First-principles data

- Th3ScAs4 [Pm-3m]: r²SCAN (remark: doubtful) enthalpy of mixing ΔH_mix from the Fm-3m end members ThAs and ScAs 70.57 meV/atom
- NaCl-type SnTe, neutral Sn-on-Te antisite, 32-atom simulation cell, Sn-rich chemical potentials: PBEsol (remark: doubtful) E_f 0.48 eV
- ordered CsCd0.5Hg0.5Br3 [P-3m1]: r²SCAN theoretical bandgap 2.19 eV
- Ba2HfPbO6 [P4/mmm], In substituting for Pb, 1 in 4: PBEsol theoretical max. energy gap near E_F 1.662 eV, theoretical E_gap (HOMO-LUMO) 0.000 eV
- HgZnSSe [R3m]: Stillinger-Weber (force field) single-crystal elastic constant C44 25.63 GPa, Hill-averaged Poisson ratio 0.323, longitudinal sound velocity v_l (polycrystalline) 4.076 km/s, transverse wave speed c_T in a polycrystalline solid 2.083 km/s, Θ_D (elastic) 240.8 K
- Mo4Se4TeS3, sheet: SevenNet-l3i5 (machine-learned potential) heat of formation -0.59 eV per atom
- PtPdGeSi (100) [Pmn2_1], slab thickness = 5.4 Å: PBEsol average DOS within approximately ±0.2 eV of the Fermi level 0.482 states/eV per atom
- Sb2Se2Te, substitutional Cl on the Te site in a sheet, biaxial ε_∥ = +1.5%, doping level 1 in 7: PBE (remark: doubtful) vacuum work function 4.05 eV
- wurtzite AlP [P6_3mc]: SevenNet-l3i5+D3(BJ) (machine-learned potential) V/N 20.3 Å³/atom
- 2H-Si0.5Ge0.5 (11-20), 11.9-Å-thick slab passivated with hydrogen: r²SCAN VBM depth below vacuum 4.60 eV
- Au2AgPd [P-6m2]: PBE cell parameter a 2.887 Å, cell parameter along the c axis 9.521 Å, density 14.70 g/cm3, ⟨d_NN⟩ 2.873 Å, closest atom–atom distance 2.868 Å
- MgNi4S6 [R-3]: LDA (remark: doubtful: it includes the strain energy of another functional's geometry) heat of formation -0.56 eV per atom